According to LAK + Boltzmann transport with a constant relaxation time, Tl in Fm-3m (r2SCAN structure) (remark: the same calculation in r2SCAN missed its lab check on Hall coefficients for a constant mean free path; the lattice has imaginary phonons at 295 K in one or more functionals) has a low-field Hall coefficient R_0 at T = 295 K of 0.036 ×10⁻¹⁰ m³/C. At the r2SCAN + Boltzmann transport with a constant mean free path level, hcp cesium (r2SCAN-relaxed structure) (remark: this method missed its lab check) shows an ordinary Hall coefficient for B ∥ a and ω_cτ ≪ 1 at 295 K (R_H < 0 for electrons) of -7.45 ×10⁻¹⁰ m³/C, a 295 K low-field ordinary Hall coefficient (B along c, electrons negative, holes positive) of -6.78 ×10⁻¹⁰ m³/C and an ordinary ⟨R_H⟩ (295 K, B → 0, orientation average) of -7.23 ×10⁻¹⁰ m³/C. According to r2SCAN + Boltzmann transport with a constant relaxation time, SrNi₃Ge₂ in #194 (r2SCAN-relaxed structure) (remark: this method missed its lab check on Hall coefficients for a constant mean free path; so anisotropic that a polycrystal's value can lie far from the mean) has an ordinary Hall coefficient for B ∥ a and ω_cτ ≪ 1 at 295 K (R_H < 0 for electrons) of 2.80 ×10⁻¹⁰ m³/C, a 295 K low-field ordinary Hall coefficient (B along c, electrons negative, holes positive) of 1.10 ×10⁻¹⁰ m³/C and an ordinary ⟨R_H⟩ (295 K, B → 0, orientation average) of 2.23 ×10⁻¹⁰ m³/C. At the LAK + Boltzmann transport with a constant relaxation time level, YRhB₄ in #55 (DFT-r2SCAN optimised structure, c_0 < a_0 < b_0) (remark: the same calculation in r2SCAN missed its lab check on Hall coefficients for a constant mean free path; the mean Hall coefficient's sign depends on the scattering that is assumed) shows an ordinary Hall coefficient for B ∥ a and ω_cτ ≪ 1 at 295 K (R_H < 0 for electrons) of 1.92 ×10⁻¹⁰ m³/C, an ordinary low-field Hall coefficient R_H for B ∥ b at 295 K (negative for electrons) of 5.55 ×10⁻¹⁰ m³/C, a 295 K low-field ordinary Hall coefficient (B along c, electrons negative, holes positive) of -4.41 ×10⁻¹⁰ m³/C and an ordinary ⟨R_H⟩ (295 K, B → 0, orientation average) of 1.02 ×10⁻¹⁰ m³/C. According to HSE06 + Boltzmann transport with a constant relaxation time, HfPtAl in #190 (r2SCAN-relaxed structure) (remark: the same calculation in r2SCAN missed its lab check on Hall coefficients for a constant mean free path; so anisotropic that a polycrystal's value can lie far from the mean) has an ordinary Hall coefficient for B ∥ a and ω_cτ ≪ 1 at 295 K (R_H < 0 for electrons) of 1.19 ×10⁻¹⁰ m³/C, a 295 K low-field ordinary Hall coefficient (B along c, electrons negative, holes positive) of 61.7 ×10⁻¹⁰ m³/C and an ordinary ⟨R_H⟩ (295 K, B → 0, orientation average) of 21.3 ×10⁻¹⁰ m³/C. At the LAK + Boltzmann transport with a constant relaxation time level, ZrCuSi₂ in #129 (r2SCAN-relaxed structure) (remark: the same calculation in r2SCAN missed its lab check on Hall coefficients for a constant mean free path) shows an ordinary Hall coefficient for B ∥ a and ω_cτ ≪ 1 at 295 K (R_H < 0 for electrons) of 4.84 ×10⁻¹⁰ m³/C, a 295 K low-field ordinary Hall coefficient (B along c, electrons negative, holes positive) of 0.430 ×10⁻¹⁰ m³/C and an ordinary ⟨R_H⟩ (295 K, B → 0, orientation average) of 3.37 ×10⁻¹⁰ m³/C. At the r2SCAN + spin-orbit coupling + Boltzmann transport with a constant relaxation time level, K2Au3 in Immm (r2SCAN structure, axes a < b < c) (remark: the same calculation in r2SCAN missed its lab check on Hall coefficients for a constant mean free path; a component's sign depends on the scattering that is assumed; so anisotropic that a polycrystal's value can lie far from the mean) shows an ordinary Hall coefficient for B ∥ a and ω_cτ ≪ 1 at 295 K (R_H < 0 for electrons) of -3.58 ×10⁻¹⁰ m³/C, an ordinary low-field Hall coefficient R_H for B ∥ b at 295 K (negative for electrons) of -3.80 ×10⁻¹⁰ m³/C, a 295 K low-field ordinary Hall coefficient (B along c, electrons negative, holes positive) of 0.215 ×10⁻¹⁰ m³/C and an ordinary ⟨R_H⟩ (295 K, B → 0, orientation average) of -2.39 ×10⁻¹⁰ m³/C. At the r2SCAN + Boltzmann transport with a constant relaxation time level, Sc₂Au₂Sn in #127 (r2SCAN-relaxed structure) (remark: this method missed its lab check on Hall coefficients for a constant mean free path; so anisotropic that a polycrystal's value can lie far from the mean) shows an ordinary Hall coefficient for B ∥ a and ω_cτ ≪ 1 at 295 K (R_H < 0 for electrons) of -1.25 ×10⁻¹⁰ m³/C, a 295 K low-field ordinary Hall coefficient (B along c, electrons negative, holes positive) of 3.50 ×10⁻¹⁰ m³/C and an ordinary ⟨R_H⟩ (295 K, B → 0, orientation average) of 0.331 ×10⁻¹⁰ m³/C. According to r2SCAN + spin-orbit coupling + Boltzmann transport with a constant relaxation time, Li₂BaSi in #59 (geometry optimized at the r²SCAN level, axis convention a < c < b) (remark: the same calculation in r2SCAN missed its lab check on Hall coefficients for a constant mean free path; its Fermi surface is small, so slight doping could change this greatly; the mean Hall coefficient's sign depends on the scattering that is assumed; so anisotropic that a polycrystal's value can lie far from the mean) has an ordinary Hall coefficient for B ∥ a and ω_cτ ≪ 1 at 295 K (R_H < 0 for electrons) of -116 ×10⁻¹⁰ m³/C, an ordinary low-field Hall coefficient R_H for B ∥ b at 295 K (negative for electrons) of -127 ×10⁻¹⁰ m³/C, a 295 K low-field ordinary Hall coefficient (B along c, electrons negative, holes positive) of 246 ×10⁻¹⁰ m³/C and an ordinary ⟨R_H⟩ (295 K, B → 0, orientation average) of 1.30 ×10⁻¹⁰ m³/C. At the r2SCAN + Boltzmann transport with a constant mean free path level, Y₃GaC in #221 (r2SCAN-relaxed structure) (remark: this method missed its lab check; its Fermi surface is small, so slight doping could change this greatly) shows a low-field Hall coefficient R_0 at T = 295 K of -187 ×10⁻¹⁰ m³/C. At the r2SCAN + Boltzmann transport with electron-phonon scattering level, Li2PdAl in F-43m (remark: this method missed its lab check on Hall coefficients for a constant mean free path) shows a low-field Hall coefficient R_0 at T = 295 K of 0.648 ×10⁻¹⁰ m³/C and a Hall mobility limited by electron-phonon scattering at T = 295 K of 8.7 cm² V⁻¹ s⁻¹. According to LAK + Boltzmann transport with a constant mean free path, α-calcium digermanide (r2SCAN-relaxed structure) (remark: the same calculation in r2SCAN missed its lab check; the mean Hall coefficient's sign depends on the scattering that is assumed) has an ordinary Hall coefficient for B ∥ a and ω_cτ ≪ 1 at 295 K (R_H < 0 for electrons) of -122 ×10⁻¹⁰ m³/C, a 295 K low-field ordinary Hall coefficient (B along c, electrons negative, holes positive) of -53.3 ×10⁻¹⁰ m³/C and an ordinary ⟨R_H⟩ (295 K, B → 0, orientation average) of -99.2 ×10⁻¹⁰ m³/C. At the LAK + Boltzmann transport with a constant mean free path level, Pd₂Al in #62 (relaxed using the r2SCAN functional, b the shortest axis and c the longest) (remark: the same calculation in r2SCAN missed its lab check; the mean Hall coefficient's sign depends on the scattering that is assumed) shows an ordinary Hall coefficient for B ∥ a and ω_cτ ≪ 1 at 295 K (R_H < 0 for electrons) of 0.812 ×10⁻¹⁰ m³/C, an ordinary low-field Hall coefficient R_H for B ∥ b at 295 K (negative for electrons) of -2.08 ×10⁻¹⁰ m³/C, a 295 K low-field ordinary Hall coefficient (B along c, electrons negative, holes positive) of 0.171 ×10⁻¹⁰ m³/C and an ordinary ⟨R_H⟩ (295 K, B → 0, orientation average) of -0.365 ×10⁻¹⁰ m³/C. At the r2SCAN + spin-orbit coupling + Boltzmann transport with a constant mean free path level, L12 Al₃Lu (r2SCAN-relaxed structure) (remark: the same calculation in r2SCAN missed its lab check) shows a low-field Hall coefficient R_0 at T = 295 K of -0.680 ×10⁻¹⁰ m³/C. At the PBEsol + Boltzmann transport with a constant mean free path level, orthorhombic tungsten diphosphide (geometry optimized at the r²SCAN level, axis convention a < c < b) (remark: the same calculation in r2SCAN missed its lab check; a component's sign depends on the scattering that is assumed; so anisotropic that a polycrystal's value can lie far from the mean) shows an ordinary Hall coefficient for B ∥ a and ω_cτ ≪ 1 at 295 K (R_H < 0 for electrons) of -5.81 ×10⁻¹⁰ m³/C, an ordinary low-field Hall coefficient R_H for B ∥ b at 295 K (negative for electrons) of 3.64 ×10⁻¹⁰ m³/C, a 295 K low-field ordinary Hall coefficient (B along c, electrons negative, holes positive) of -17.6 ×10⁻¹⁰ m³/C and an ordinary ⟨R_H⟩ (295 K, B → 0, orientation average) of -6.59 ×10⁻¹⁰ m³/C. At the PBEsol + Boltzmann transport with a constant relaxation time level, TiBe in Pm-3m (r2SCAN structure) (remark: the same calculation in r2SCAN missed its lab check on Hall coefficients for a constant mean free path) shows a low-field Hall coefficient R_0 at T = 295 K of 5.33 ×10⁻¹⁰ m³/C. According to HSE06 + Boltzmann transport with a constant relaxation time, Cs2Cu5Se4 in Cmcm (r2SCAN structure, axes a < c < b) (remark: the same calculation in r2SCAN missed its lab check on Hall coefficients for a constant mean free path; a component's sign depends on the scattering that is assumed; so anisotropic that a polycrystal's value can lie far from the mean; numerically unsure, as it hardly conducts in one direction) has an ordinary Hall coefficient for B ∥ a and ω_cτ ≪ 1 at 295 K (R_H < 0 for electrons) of 311 ×10⁻¹⁰ m³/C, an ordinary low-field Hall coefficient R_H for B ∥ b at 295 K (negative for electrons) of 7.21 ×10⁻¹⁰ m³/C, a 295 K low-field ordinary Hall coefficient (B along c, electrons negative, holes positive) of -9.16 ×10⁻¹⁰ m³/C and an ordinary ⟨R_H⟩ (295 K, B → 0, orientation average) of 103 ×10⁻¹⁰ m³/C. At the r2SCAN + spin-orbit coupling + Boltzmann transport with a constant relaxation time level, Zr₅AlSn₃ in #193 (r2SCAN-relaxed structure) (remark: the same calculation in r2SCAN missed its lab check on Hall coefficients for a constant mean free path; so anisotropic that a polycrystal's value can lie far from the mean) shows an ordinary Hall coefficient for B ∥ a and ω_cτ ≪ 1 at 295 K (R_H < 0 for electrons) of -0.275 ×10⁻¹⁰ m³/C, a 295 K low-field ordinary Hall coefficient (B along c, electrons negative, holes positive) of 10.1 ×10⁻¹⁰ m³/C and an ordinary ⟨R_H⟩ (295 K, B → 0, orientation average) of 3.17 ×10⁻¹⁰ m³/C. According to r2SCAN + Boltzmann transport with electron-phonon scattering, fluorite-type lutetium dihydride (remark: this method missed its lab check on Hall coefficients for a constant mean free path) has a low-field Hall coefficient R_0 at T = 295 K of 0.115 ×10⁻¹⁰ m³/C and a Hall mobility limited by electron-phonon scattering at T = 295 K of 0.85 cm² V⁻¹ s⁻¹. At the r2SCAN + spin-orbit coupling + Boltzmann transport with a constant mean free path level, Ba₃Pb₅ in #63 (relaxed using the r2SCAN functional, b the shortest axis and c the longest) (remark: the same calculation in r2SCAN missed its lab check) shows an ordinary Hall coefficient for B ∥ a and ω_cτ ≪ 1 at 295 K (R_H < 0 for electrons) of 5.03 ×10⁻¹⁰ m³/C, an ordinary low-field Hall coefficient R_H for B ∥ b at 295 K (negative for electrons) of 21.8 ×10⁻¹⁰ m³/C, a 295 K low-field ordinary Hall coefficient (B along c, electrons negative, holes positive) of -0.921 ×10⁻¹⁰ m³/C and an ordinary ⟨R_H⟩ (295 K, B → 0, orientation average) of 8.65 ×10⁻¹⁰ m³/C. According to r2SCAN + Boltzmann transport with a constant mean free path, HfPdSi in #62 (relaxed using the r2SCAN functional, b the shortest axis and c the longest) (remark: this method missed its lab check; its Fermi surface is small, so slight doping could change this greatly; the mean Hall coefficient's sign depends on the scattering that is assumed; the bands' parts of the mean Hall coefficient nearly cancel, so unequal scattering could change even its sign) has an ordinary Hall coefficient for B ∥ a and ω_cτ ≪ 1 at 295 K (R_H < 0 for electrons) of -81.6 ×10⁻¹⁰ m³/C, an ordinary low-field Hall coefficient R_H for B ∥ b at 295 K (negative for electrons) of 94.0 ×10⁻¹⁰ m³/C, a 295 K low-field ordinary Hall coefficient (B along c, electrons negative, holes positive) of 57.1 ×10⁻¹⁰ m³/C and an ordinary ⟨R_H⟩ (295 K, B → 0, orientation average) of 23.2 ×10⁻¹⁰ m³/C. According to r2SCAN + Boltzmann transport with a constant relaxation time, TaNiTe₂ in #53 (structure relaxed with r2SCAN, axes chosen so that a > b > c) (remark: this method missed its lab check on Hall coefficients for a constant mean free path; without dispersion, so weakly bound layers or chains may lie too far apart; so anisotropic that a polycrystal's value can lie far from the mean) has an ordinary Hall coefficient for B ∥ a and ω_cτ ≪ 1 at 295 K (R_H < 0 for electrons) of -9.19 ×10⁻¹⁰ m³/C, an ordinary low-field Hall coefficient R_H for B ∥ b at 295 K (negative for electrons) of 5.07 ×10⁻¹⁰ m³/C, a 295 K low-field ordinary Hall coefficient (B along c, electrons negative, holes positive) of -15.1 ×10⁻¹⁰ m³/C and an ordinary ⟨R_H⟩ (295 K, B → 0, orientation average) of -6.41 ×10⁻¹⁰ m³/C. At the PBEsol + Boltzmann transport with a constant mean free path level, L12 Pt₃Sn (r2SCAN-relaxed structure) (remark: the same calculation in r2SCAN missed its lab check; the lattice has imaginary phonons at 295 K in one or more functionals; the mean Hall coefficient's sign depends on the scattering that is assumed) shows a low-field Hall coefficient R_0 at T = 295 K of 2.78 ×10⁻¹⁰ m³/C. At the PBEsol + Boltzmann transport with a constant relaxation time level, SrAl₂Ge₂ in #164 (r2SCAN-relaxed structure) (remark: the same calculation in r2SCAN missed its lab check on Hall coefficients for a constant mean free path; it has a gap, or nearly one, in some functional, so may be no metal; the mean Hall coefficient's sign depends on the scattering that is assumed; so anisotropic that a polycrystal's value can lie far from the mean) shows an ordinary Hall coefficient for B ∥ a and ω_cτ ≪ 1 at 295 K (R_H < 0 for electrons) of -8.57 ×10⁻¹⁰ m³/C, a 295 K low-field ordinary Hall coefficient (B along c, electrons negative, holes positive) of 2.19 ×10⁻¹⁰ m³/C and an ordinary ⟨R_H⟩ (295 K, B → 0, orientation average) of -4.98 ×10⁻¹⁰ m³/C.